DFT results

| Compound | Space group | System | Theory | Remark | log10 of the vacancy-to-host-atom ratio at which half of the chlorine is trapped at 100 °C | log10 of the vacancy-to-host-atom ratio at which half of the chlorine is trapped at 400 °C | log10 of the vacancy-to-host-atom ratio at which half of the chlorine is trapped at 800 °C |
|---|---|---|---|---|---|---|---|
| tungsten mononitride | Pm-3m, no. 221 | Cl at a vacancy trap on the W sublattice | r2SCAN+rVV10 on rescaled r2SCAN geometries | not checked against measurements; the lowest interstitial has a host atom off its site, which may take a high barrier to reach; in the undisturbed crystal it would dissolve less, bind to vacancies much more strongly and perhaps move faster | -55.7 | -31.0 | -19.6 |